Simulation summary

Ta(NH3)I3* isomerization to Ta(NH2)(HI)I2* on ε-TaN(10-11) (N termination) was studied in r2SCAN+rVV10//rev-vdW-DF2 (remark: the same calculation in rev-vdW-DF2 missed its lab check; only an estimate, as no saddle converged), where its energy barrier for the surface reaction from the adsorbed initial state equals 2.52 eV. Within r²SCAN, Re_Ta substitutional defect in amorphous Ta36Si14N50 (mean over sites) (remark: not checked against measurements; a learned potential made the glass; only 1 site gave a value; sites were chosen for an easy hop of the host's atom) is found to have a binding energy with an adjacent tantalum vacancy, positive when binding is favorable of -1.21 eV. Within ωB97X-D3(BJ), gaseous Mo(CO)3(NH3)⁻ (doublet, anion of: amminetricarbonylmolybdenum) is found to have a Hirshfeld charge of the molybdenum atom of -0.09 e, a Hirshfeld q_min(CO ligand) of -0.32 e, a most positive carbonyl ligand charge (Hirshfeld) of -0.31 e, a Hirshfeld ligand charge q(NH₃) of 0.05 e, a Hirshfeld spin population on the Mo atom of 0.68 and a lowest integrated Hirshfeld spin density on a single carbonyl ligand of 0.01. Within LDA + Landauer transport, Mn on the Si site at the Σ11 (113)[1-10] symmetric tilt grain boundary of fluorite-structured CoSi2 (2.13 solute atoms per nm²) (remark: the same calculation in r2SCAN missed its lab check on pure metals' clean boundaries; what a magnetic solute adds depends strongly on the functional; may not be converged) is found to have an AR_↑ of 2.59 fΩ m² and a spin-down RA product of 3.40 fΩ m². Al-doped wurtzite Zn0.67Mg0.33O with Al on 12.5% of cation sites and charge-compensating vacancies on 6.25% of cation sites (stress-free, one quasi-random Zn23Mg16Al6O48 cell) was studied in r2SCAN+rVV10, where its average Z*_Born(Zn) for directions perpendicular to c equals 1.97 e, its average cc component of the Born effective charge tensor of Zn equals 2.03 e, its average Z*_Born(Mg) for directions perpendicular to c equals 1.89 e, its average cc component of the Born effective charge tensor of Mg equals 1.97 e, its average Z*_Born(Al) for directions perpendicular to c equals 2.61 e and its average cc component of the Born effective charge tensor of Al equals 2.69 e. Within r²SCAN, a vacancy (V_{Ru}) in hcp Ru (space group P63/mmc, No. 194) (remark: the same calculation in PBEsol missed its lab check) is found to have a relaxation volume of -4.2 Å^3, a strain derivative of the formation energy under tensile biaxial strain in the (001) plane of 125 meV/% and a strain derivative of the defect formation energy under uniaxial tension along [100] of 46 meV/%. the reaction Mo((CH3)3CN)2(N(CH3)2)2* + O* → Mo(CH3C(CH2)(CH3)N)((CH3)3CN)(N(CH3)2)2* + OH* on Mo(110) was studied in RPBE//rev-vdW-DF2, where its E_act vs. separately adsorbed reactants equals 1.47 eV. Within ωB97M-V//ωB97X-D3(BJ), the gas-phase dissociation SnH2(OH)⁺ → SnH2 + OH⁺ (remark: not checked against measurements) is found to have a 0 K dissociation energy of 8.24 eV. Within r2SCAN+rVV10, the reaction N-H* + SiMe3(NEt2) → N-SiMe3* + HNEt2 (SiMe3(NEt2) = (diethylamino)trimethylsilane) on amorphous Si3N4, surface groups: 4.3 NH2/nm² + 4.3 NH/nm² (1.16 nm² cell) (remark: not checked against measurements; its edge-sharing tetrahedra may be unusually reactive; one patch of a glass that a learned potential made; the slab has a lower form) is found to have an energy of the adsorbed products relative to the separated reactants of -0.98 eV, a reaction energy including product desorption, relative to the separated reactants of -0.35 eV, an overall energy change from isolated reactants to isolated products (with annealing of the surface) of -0.50 eV and a byproduct desorption energy, E_des of 0.63 eV. Within transition-state theory on RPBE//r2SCAN+rVV10, the reaction O-Mo(NtBu)2(NMe2)* + NH3 → O-Mo(NtBu)2(NH2)* + HNMe2 (co-reactant's ligand exchange; following O-H* + Mo(NtBu)2(NMe2)2 → O-Mo(NtBu)2(NMe2)* + HNMe2; the grafted Mo is bonded to one O of the surface) on α-cristobalite SiO2(101) with 4.9 Q3 silanols (single Si-OH) per nm² (1.63 nm² cell) (remark: r2SCAN+rVV10 missed its lab check on barriers; a higher saddle may lie on the way; a lower path may exist) is found to have a base-10 logarithm of the rate constant (s⁻¹) at 300 °C, with the adsorbed state as the initial state of -1.4 and a base-10 logarithm of the rate constant (s⁻¹) at 400 °C, with the adsorbed state as the initial state of 0.6. the gas-phase electron-impact dissociative ionization SOF + e⁻ → F⁺ + SO + 2e⁻ was studied in ωB97M-V//ωB97X-D3(BJ) (remark: not checked against measurements), where its thermochemical threshold Eth(0 K) equals 21.14 eV. The reaction Si2H6 → SiH2(SiH3)* + H* (opening one of the surface's Si-Si bonds) on (110) face of silicon in which every outermost atom carries one hydrogen atom (1.25 nm² cell) was studied in r2SCAN+rVV10, where its length of the new Si-Si bond in the product equals 2.36 Å and its d_H-Si (new bond, product state) equals 1.49 Å. Within r2SCAN+rVV10//rev-vdW-DF2, the reaction Ru(tmm)(CO)3(g) + 6 AlH3(N(CH3)3)(g) → RuAl6(s) + CH3C(CH2)CH3(g) + 6 N(CH3)3(g) + 3 CO(g) + 8 H2(g) (tmm: trimethylenemethane) (remark: this method missed its lab check, putting depositions too far uphill) is found to have a ΔEel for the reaction of -0.81 eV, a reaction free energy at 200 °C with each gas at 1 bar of -7.76 eV, a reaction free energy at 300 °C with each gas at 1 bar of -9.14 eV and a reaction free energy at 400 °C with each gas at 1 bar of -10.52 eV. Within r2SCAN+rVV10//rev-vdW-DF2, the reaction Mo(N(CH3)2)2* → Mo(CH3NCH2)(N(CH3)2)* + H* on Si-terminated hexagonal MoSi2(10-11) (remark: this method puts whole depositions too far uphill) is found to have a reaction energy for separately adsorbed reactants and products of -0.13 eV. O(ads) on Rh(111) predosed with O to 7.6 atoms per nm² (1.57 nm² cell) was studied in RPBE//rev-vdW-DF2 (remark: the same calculation in rev-vdW-DF2 missed its lab check on clean surfaces; the search may have missed a lower arrangement of the layer), where its formation energy referenced to gas-phase H2O and H2 equals 1.53 eV. Within LC-ωPBE-D3(BJ)/SMD//B3LYP-D4 with no outer waters, the aqueous-phase conversion of [Bi(H2O)8]³⁺ to [Bi(C2H8NO)(OH)(H2O)5]³⁺ by uptake of neutral C2H7NO and loss of 2 H2O (ligand, in any protonation state: ethanolamine) (remark: the same calculation in ωB97M-V/SMD missed its lab check; the method's mean absolute error on like measurements is 8.8 log units) is found to have a log stability constant (log₁₀ K) at 25 °C of 8.3. Within ωB97M-V//ωB97X-D3(BJ), gaseous WBr6 (name: tungsten hexabromide) (remark: not checked against measurements) is found to have an IP_vert of 10.01 eV and an IE_ad (rearranged cation structure) of 8.53 eV. Within PBE0-D3(BJ)//ωB97X-D3(BJ), the gas-phase electron-impact dissociative ionization TeO2F + e⁻ → O⁺ + TeOF + 2e⁻ (remark: not checked against measurements) is found to have a thermochemical threshold Eth(0 K) of 16.29 eV. An O atom (bonded to 4 In; 3.32 Å from the defect) at interstitial H (charge +1; as a hydroxyl; nearest metals In at 2.6 Å, In at 2.7 Å, In at 2.8 Å, In at 2.9 Å and In at 3.1 Å) in amorphous In2O3 (a-In2O3) was studied in HSE06 on r2SCAN geometries (remark: such values missed their lab check; a learned potential made the glass), where its electric quadrupole coupling constant C_Q of the O-17 nucleus equals -2.44 MHz. A surface Ge atom (bonded to 2 Si and Ge, and to Si of the adsorbate; 0.5 Å below the adsorbate-free surface's top heavy atom) beside reacted SiH2I2 (split into H2ISi (on Ge and Si) and I (on Si)) on uncovered (100) face of Si0.5Ge0.5, reconstructed into asymmetric dimers with primitive (2×2) periodicity (coverage 0.82 per nm²) was studied in r2SCAN ΔSCF on r2SCAN+rVV10 geometries (remark: its lab check passed, but had no case like this; one random arrangement of the alloy; a 3p hole stands in for the 3d one; other products may be lower), where its Ge 3d5/2 core-electron binding energy (CEBE) from the adsorbate-free substrate's vacuum level on a scale anchored to one measured line equals 34.23 eV, its Ge 3d5/2 CLS relative to the substrate component equals 0.31 eV, its initial-state contribution to the substrate-referenced germanium 3d5/2 binding-energy shift equals 0.25 eV and its ΔBE_final(Ge 3d5/2) vs. substrate peak equals 0.06 eV. A Ga atom (neighbours O at 1.80, 1.84, 1.85 and 1.87 Å; nearest metal Zn at 2.87 Å) in amorphous phase of In-Ga-Zn-O with 3:1:2 cation stoichiometry (defect-free, quenched sample 3) was studied in r²SCAN (remark: not checked against measurements; a learned potential made the glass), where its Ga 1s binding energy shift in the initial-state approximation, relative to the Ga mean in the pristine film equals -0.28 eV. P_Si at the (0001) double Shockley stacking fault (2SSF) of type (6,2) in SiC (space group P63mc, No. 186) (4H polytype, Zhdanov numbers counted towards the Si face, charge +1, relative to its cubic site in the bulk on the polar fault's lower-energy side) was studied in PBEsol on rescaled r2SCAN geometries (VASP) (remark: not checked against measurements; uncertain by about 0.01 eV from the potential step across the fault), where its relative energy of the site in a cubic-stacked layer 0.9 Å from the fault centre towards the anion-terminated face equals 0.100 eV, its segregation energy in a cubic-stacked layer 1.6 Å from the fault centre towards the cation face equals 0.164 eV and its relative energy of the site in a cubic-stacked layer 3.5 Å from the fault centre towards the anion-terminated face equals 0.038 eV. Within HSE06 on r2SCAN geometries, a Zn atom (neighbours O at 1.83, 1.93 and 2.02 Å; nearest metal Zn at 2.65 Å; 6.43 Å from the defect) at an O vacancy holding one H (charge 0; as H on metal; the missing O was bonded to 1 In, 1 Ga and 2 Zn; nearest metals Zn at 1.9 Å, Ga at 2.0 Å, In at 2.1 Å, Zn at 2.3 Å and Zn at 3.4 Å) in amorphous phase of In-Ga-Zn-O with 1:1:2 cation stoichiometry (remark: a learned potential made the glass; it may ionize in a larger cell; this form is never the stable one in HSE06) is found to have a site-projected s spin magnetisation (PAW sphere) of 0.005 electrons, a np↑ − np↓ within the atomic PAW sphere of 0.009 electrons and a local d spin magnetization in the PAW sphere of 0.009 electrons. pseudomorphic Ta on bare θ-TaN(0001), ending in Ta was studied in r2SCAN+rVV10 (remark: this method missed its lab check on wetting; the slab's magnetism may be an artefact), where its ΔE per atom for adding monolayer 1 from unstrained bulk metal (< 0 for wetting) equals -0.18 eV, its per-atom energy of added monolayer 2 with the unstrained bulk metal as zero equals 0.10 eV, its per-atom energy of added monolayer 3 with the unstrained bulk metal as zero equals 0.12 eV, its change in surface energy on adding the first monolayer, relative to the bulk metal equals -0.39 J m⁻² and its cohesive energy per atom of the first monolayer on the substrate, including film–substrate bonding, vs. free atoms (positive = bound) equals 8.49 eV.